We ran r2SCAN with a full core hole on the O atom (of those within 4 Å) whose 1s level changes most at an O vacancy (charge +2) in amorphous form of Ga2O3 (remark: such values missed their lab check; a learned potential made the glass; some sites aren't minima in HSE06; some sites include a lasting rearrangement of the glass) and found that its defect-induced shift of the O K-edge XANES centroid for the same atom (mean of 16 sites) is -0.11 eV, its defect-induced shift of the O K-edge XAS centroid for the same atom (lowest of 16 sites) is -0.51 eV, its first-moment (centroid) shift ΔE of the O K-edge absorption versus the same atom in the defect-free host, highest of 16 sites is 0.55 eV and its standard deviation (1σ) of the O K-edge absorption centroid shift over 16 sites is 0.31 eV. We ran r2SCAN with a full core hole on a hydroxyl's O at interstitial H (charge +1) in amorphous multicomponent oxide with In, Ga and Zn cations in a mole ratio of 4:2:3 (remark: such values missed their lab check; a learned potential made the glass; some sites aren't minima in HSE06; some sites include a lasting rearrangement of the glass) and found that its defect-induced shift of the O K-edge XANES centroid for the same atom (mean of 16 sites) is 0.97 eV, its defect-induced shift of the O K-edge XAS centroid for the same atom (lowest of 16 sites) is 0.68 eV, its first-moment (centroid) shift ΔE of the O K-edge absorption versus the same atom in the defect-free host, highest of 16 sites is 1.41 eV, its standard deviation (1σ) of the O K-edge absorption centroid shift over 16 sites is 0.20 eV, its 3-site average of the K-edge NEXAFS centroid shift for O bonded to 2 In and 1 Zn, with respect to the same atom in the defect-free cell is 1.11 eV and its 6-site average of the K-edge NEXAFS centroid shift for O bonded to 1 In and 2 Zn, with respect to the same atom in the defect-free cell is 0.88 eV. We ran r2SCAN with a full core hole on the O atom (of those within 4 Å) whose 1s level changes most at an O vacancy (charge +2) in amorphous In-Ga-Zn oxide (In:Ga:Zn = 1:2:1) (remark: such values missed their lab check; a learned potential made the glass; some sites include a lasting rearrangement of the glass) and found that its defect-induced shift of the O K-edge XANES centroid for the same atom (mean of 16 sites) is -0.07 eV, its defect-induced shift of the O K-edge XAS centroid for the same atom (lowest of 16 sites) is -0.61 eV, its first-moment (centroid) shift ΔE of the O K-edge absorption versus the same atom in the defect-free host, highest of 16 sites is 0.83 eV and its standard deviation (1σ) of the O K-edge absorption centroid shift over 16 sites is 0.35 eV. We ran r2SCAN with half a core hole on the O atom (of those within 4 Å) whose 1s level changes most at an O vacancy (charge 0) in amorphous In-Zn mixed oxide with a molar In-to-Zn ratio of 1:1 (remark: such values missed their lab check; a learned potential made the glass; some sites may ionize in a larger cell; some sites aren't minima in HSE06; some sites include a lasting rearrangement of the glass) and found that its defect-induced shift of the O K-edge XANES centroid for the same atom (mean of 15 sites) is -0.16 eV, its defect-induced shift of the O K-edge XAS centroid for the same atom (lowest of 15 sites) is -0.47 eV, its first-moment (centroid) shift ΔE of the O K-edge absorption versus the same atom in the defect-free host, highest of 15 sites is 0.32 eV, its standard deviation (1σ) of the O K-edge absorption centroid shift over 15 sites is 0.22 eV, its 5-site average of the K-edge NEXAFS centroid shift for O bonded to 2 In and 2 Zn, with respect to the same atom in the defect-free cell is -0.23 eV and its 5-site average of the K-edge NEXAFS centroid shift for O bonded to 1 In and 3 Zn, with respect to the same atom in the defect-free cell is -0.18 eV. When a hydroxyl's O at interstitial H (charge +1) in non-crystalline InGaZnO4 formed by cooling at 3 kelvin per picosecond is calculated with r2SCAN with half a core hole (remark: such values missed their lab check; a learned potential made the glass; most sites include a lasting rearrangement of the glass), the defect-induced shift of the O K-edge XANES centroid for the same atom (mean of 15 sites) is 1.42 eV, the defect-induced shift of the O K-edge XAS centroid for the same atom (lowest of 15 sites) is 0.99 eV, the first-moment (centroid) shift ΔE of the O K-edge absorption versus the same atom in the defect-free host, highest of 15 sites is 1.90 eV and the standard deviation (1σ) of the O K-edge absorption centroid shift over 15 sites is 0.25 eV. We ran r2SCAN with half a core hole on the O atom (of those within 4 Å) whose 1s level changes most at an O vacancy (charge +2) in amorphous In-Ga-Zn oxide (In:Ga:Zn = 5:1:3) (remark: such values missed their lab check; a learned potential made the glass; some sites aren't minima in HSE06; some sites include a lasting rearrangement of the glass) and found that its defect-induced shift of the O K-edge XANES centroid for the same atom (mean of 16 sites) is -0.04 eV, its defect-induced shift of the O K-edge XAS centroid for the same atom (lowest of 16 sites) is -0.43 eV, its first-moment (centroid) shift ΔE of the O K-edge absorption versus the same atom in the defect-free host, highest of 16 sites is 0.42 eV, its standard deviation (1σ) of the O K-edge absorption centroid shift over 16 sites is 0.25 eV, its 3-site average of the K-edge NEXAFS centroid shift for O bonded to 2 In and 2 Zn, with respect to the same atom in the defect-free cell is 0.04 eV and its 4-site average of the K-edge NEXAFS centroid shift for O bonded to 3 In and 1 Zn, with respect to the same atom in the defect-free cell is -0.20 eV. We ran r2SCAN with half a core hole on the O atom (of those within 4 Å) whose 1s level changes most at an O vacancy (charge 0) in amorphous multicomponent oxide with In, Ga and Zn cations in a mole ratio of 2:1:2 (remark: such values missed their lab check; a learned potential made the glass; some sites may ionize in a larger cell) and found that its defect-induced shift of the O K-edge XANES centroid for the same atom (mean of 16 sites) is -0.08 eV, its defect-induced shift of the O K-edge XAS centroid for the same atom (lowest of 16 sites) is -0.48 eV, its first-moment (centroid) shift ΔE of the O K-edge absorption versus the same atom in the defect-free host, highest of 16 sites is 0.21 eV, its standard deviation (1σ) of the O K-edge absorption centroid shift over 16 sites is 0.19 eV, its 4-site average of the K-edge NEXAFS centroid shift for O bonded to 2 Ga and 1 Zn, with respect to the same atom in the defect-free cell is -0.03 eV and its 4-site average of the K-edge NEXAFS centroid shift for O bonded to 2 In and 2 Zn, with respect to the same atom in the defect-free cell is -0.12 eV. When the O atom (of those within 4 Å) whose 1s level changes most at an O vacancy (charge 0) in amorphous multicomponent oxide with In, Ga and Zn cations in a mole ratio of 1:1:4 is calculated with r2SCAN with a full core hole (remark: such values missed their lab check; a learned potential made the glass; some sites may ionize in a larger cell; some sites include a lasting rearrangement of the glass), the defect-induced shift of the O K-edge XANES centroid for the same atom (mean of 16 sites) is -0.11 eV, the defect-induced shift of the O K-edge XAS centroid for the same atom (lowest of 16 sites) is -0.46 eV, the first-moment (centroid) shift ΔE of the O K-edge absorption versus the same atom in the defect-free host, highest of 16 sites is 0.21 eV, the standard deviation (1σ) of the O K-edge absorption centroid shift over 16 sites is 0.18 eV, the 4-site average of the K-edge NEXAFS centroid shift for O bonded to 1 Ga and 3 Zn, with respect to the same atom in the defect-free cell is -0.08 eV and the shift of the centroid of the O K-edge absorption (relative to the same atom without the defect, mean over the 4 sites where it's bonded to 4 Zn) is -0.12 eV. We ran r2SCAN with a full core hole on a hydroxyl's O at interstitial H (charge +1) in amorphous In-Zn oxide (In:Zn = 1:3) (remark: such values missed their lab check; a learned potential made the glass; some sites include a lasting rearrangement of the glass) and found that its defect-induced shift of the O K-edge XANES centroid for the same atom (mean of 15 sites) is 0.89 eV, its defect-induced shift of the O K-edge XAS centroid for the same atom (lowest of 15 sites) is 0.44 eV, its first-moment (centroid) shift ΔE of the O K-edge absorption versus the same atom in the defect-free host, highest of 15 sites is 1.33 eV, its standard deviation (1σ) of the O K-edge absorption centroid shift over 15 sites is 0.26 eV, its 3-site average of the K-edge NEXAFS centroid shift for O bonded to 1 In and 2 Zn, with respect to the same atom in the defect-free cell is 0.71 eV and its shift of the centroid of the O K-edge absorption (relative to the same atom without the defect, mean over the 9 sites where it's bonded to 3 Zn) is 0.93 eV. When the O atom (of those within 4 Å) whose 1s level changes most at an O vacancy (charge +2) in amorphous form of In2O3 is calculated with LAK with a full core hole on r2SCAN geometries (remark: such values missed their lab check; a learned potential made the glass; some sites aren't minima in HSE06; some sites include a lasting rearrangement of the glass), the defect-induced shift of the O K-edge XANES centroid for the same atom (mean of 16 sites) is -0.11 eV, the defect-induced shift of the O K-edge XAS centroid for the same atom (lowest of 16 sites) is -0.54 eV, the first-moment (centroid) shift ΔE of the O K-edge absorption versus the same atom in the defect-free host, highest of 16 sites is 0.30 eV, the standard deviation (1σ) of the O K-edge absorption centroid shift over 16 sites is 0.24 eV, the shift of the centroid of the O K-edge absorption (relative to the same atom without the defect, mean over the 9 sites where it's bonded to 3 In) is -0.07 eV and the shift of the centroid of the O K-edge absorption (relative to the same atom without the defect, mean over the 7 sites where it's bonded to 4 In) is -0.14 eV. We ran LAK with a full core hole on r2SCAN geometries on the O atom (of those within 4 Å) whose 1s level changes most at an O vacancy (charge +2) in amorphous In-Ga mixed oxide with a molar In-to-Ga ratio of 1:1 (remark: such values missed their lab check; a learned potential made the glass; some sites include a lasting rearrangement of the glass) and found that its defect-induced shift of the O K-edge XANES centroid for the same atom (mean of 16 sites) is -0.02 eV, its defect-induced shift of the O K-edge XAS centroid for the same atom (lowest of 16 sites) is -0.57 eV, its first-moment (centroid) shift ΔE of the O K-edge absorption versus the same atom in the defect-free host, highest of 16 sites is 0.59 eV, its standard deviation (1σ) of the O K-edge absorption centroid shift over 16 sites is 0.32 eV, its 4-site average of the K-edge NEXAFS centroid shift for O bonded to 2 In and 1 Ga, with respect to the same atom in the defect-free cell is 0.01 eV and its 6-site average of the K-edge NEXAFS centroid shift for O bonded to 1 In and 2 Ga, with respect to the same atom in the defect-free cell is 0.11 eV.